According to hybrid DFT (HSE06), a sheet of TiMo₂S₅Se (remark: doubtful) has an ionization potential of 6.38 eV. According to PET-OMAD-S (machine-learned potential), Mg₂Pd₃Pb (C2/m) has a bulk modulus of 101 GPa. At the hybrid DFT (HSE06) level, the Ag_Au defect in V₅Au (Cmmm) (1 in 4) shows a density of states within about 0.4 eV of the Fermi level of 0.619 states/eV per atom. According to r2SCAN+SOC, the (110) Y₂ZnAl surface (P4/mmm) (5.0 Å film) has a work function of 3.36 eV. At the HISS level, the (112̄0) HNiOCl surface (P6₃mc) (8.3 Å film) shows a largest spin moment on one atom of 1.754 μB. According to vdW-DF2, the (100) surface of Mg2Pd5Al (Pbam) (13.5 Å film) (remark: doubtful: it includes the strain energy of another functional's geometry) has a surface energy of 1.12 J/m². At the rVV10 level, V5Ru2 (C2/m) shows a density of states within about 0.2 eV of the Fermi level of 0.673 states/eV per atom. According to hybrid DFT (HSE06), the In_Ag defect in chalcopyrite silver aluminium sulfide (I4̄2d) (1 in 8) (remark: doubtful) has a calculated widest gap near the Fermi level of 1.126 eV. As measured, undoped AgAlS2 (chalcopyrite, I-42d) has a band gap of 3.13 eV.